Simulation summary

1. monoclinic Ba2C2Br (No. 15): SG4 DOS near EF (about ±0.2 eV) 0.414 states/eV per atom
2. Nb6Mo (R-3): LDA DOS near EF (about ±0.2 eV) 1.221 states/eV per atom
3. tetragonal Ti5Co4Ag (No. 123), uniaxial ε_[110] = +1.5%, ε⊥ = 0: r²SCAN DOS near EF (about ±0.2 eV) 0.618 states/eV per atom, spin polarisation near the Fermi level 56.70 %, largest local spin magnetic moment μ_spin 1.270 μ_B
4. tetragonal W2NbGe2 (No. 127): AM05 DOS near EF (about ±0.2 eV) 0.763 states/eV per atom
5. monoclinic CuNi3Sn3 (No. 8): r²SCAN DOS near EF (about ±0.2 eV) 0.454 states/eV per atom
6. RbKAuBr4 (Pmmm): r²SCAN DOS near EF (about ±0.2 eV) 0.411 states/eV per atom
7. tetragonal ordered LaP0.2Sb0.8 (No. 139), (001)-plane biaxial strain: +3.6%, cell clamped out of plane: PBEsol DOS near EF (about ±0.2 eV) 0.121 states/eV per atom, strain energy Es 36.91 meV atom⁻¹, mean biaxial stress (tension positive) 4.648 GPa
8. tetragonal Co3Cu5 (No. 123): SCAN+rVV10 DOS near EF (about ±0.2 eV) 0.539 states/eV per atom, spin polarisation near the Fermi level -48.46 %, largest local spin magnetic moment μ_spin 1.888 μ_B
9. orthorhombic Pt2B (No. 58), external pressure of 8 GPa: LDA DOS near EF (about ±0.2 eV) 0.246 states/eV per atom
10. tetragonal LaAu2Li2 (No. 139), (001) biaxial strain, ε = +1.6%: HISS+SOC DOS near EF (about ±0.2 eV) 0.428 states/eV per atom
11. tetragonal ordered CoGa0.8Al0.2 (No. 123), [110] axis strained uniaxially by +0.75%: r²SCAN (remark: doubtful: the average over energy may be far from the value at the Fermi level itself, and can even change the other way) DOS near EF (about ±0.2 eV) 0.557 states/eV per atom
12. hexagonal Pd2Ni3In3 (No. 189): MGGAC DOS near EF (about ±0.2 eV) 0.432 states/eV per atom